Computed values

HgSbP in Cm, -1.6% uniaxial strain along [010] / rVV10 / mean atomic volume: 29.3 A^3/atom